monoclinic (P21/c) ZrO2 with Ho on 6.25% of the cation sites and compensating vacancies on 1.56% of the O sites, stress-free, one quasi-random Zr30Ho2O63 cell
functional: r²SCAN+rVV10
mean Bader net atomic charge on holmium: 2.20 e
mean Bader net atomic charge on zirconium: 2.68 e
mean Bader net atomic charge on oxygen: -1.34 e